Co4 Rh3 (space group I4/mmm) by DFT-r2SCAN => electronic DOS at the Fermi energy 0.92 per eV per atom
Sc1 Zn3 Zr2 (space group P4/mmm) by DFT-r2SCAN (remark: metallic, and in good metals electrons carry most of the heat) => B/G 2.29, speed of longitudinal sound waves 5.04 km/s, S-wave velocity V_S 2.65 km/s, v_m 2.96 km/s, θ_D 334 K, κ_L,min 0.83 W m-1 K-1